First-principles data

crystal & system & theory & remark & initial-state contribution to the O 1s binding energy shift from the average over O atoms in the defect-free film [eV] & O 1s binding energy shift without final-state effects, relative to the same atom in the absence of the defect [eV] \\
\hline
amorphous In-Ga-O with In:Ga = 2:1 & O atom (bonded to 4 In; 3.87 Å from the defect) at an O vacancy (charge +2; the missing O was bonded to 4 In; nearest metals In at 2.3 Å, In at 2.4 Å, In at 2.5 Å, In at 2.8 Å and In at 3.0 Å) & DFT (r2SCAN) & not checked against measurements; a learned potential made the glass; without the cell's charged background, about 0.2 eV higher per unit of positive charge; with the core hole its sign may differ & 0.28 & 0.05 \\
amorphous In-Ga-Zn oxide (In:Ga:Zn = 10:1:1) & O atom (bonded to 3 In; 2.96 Å from the defect) at an O vacancy holding one H (charge +1; as H on metal; the missing O was bonded to 3 In and 1 Ga; nearest metals Ga at 1.9 Å, In at 2.3 Å, In at 2.5 Å, In at 2.8 Å and In at 3.5 Å) & DFT (r2SCAN) & not checked against measurements; a learned potential made the glass; without the cell's charged background, about 0.2 eV higher per unit of positive charge; with the core hole its sign may differ & 0.25 & 0.16 \\